{"formula": "titanium monoxide (TiO)", "sg": "P-6m2", "xc": "DFT (r2SCAN)", "calculated bandgap [eV]": 0.0}
{"formula": "SrZnPF", "sg": "P4/nmm", "xc": "DFT (PBEsol)", "remark": "doubtful", "hole effective mass (harmonic mean over directions) [m₀]": 0.423}